Computed values

r²SCAN gives an SnS-type monolayer of PbSnSSe (Sn and Se above, Pb and S below) (relaxed from a polar start) (remark: not checked against measurements) a lattice constant along the armchair axis of 4.357 Å, a lattice constant along the zigzag axis of 4.220 Å, a thickness between its outer atomic planes of 2.85 Å, a polar displacement of the metals along the armchair axis of 0.265 Å, an in-plane 2D polarization of 214 pC/m and an electrostatic potential step (vacuum above minus below) of -0.789 V.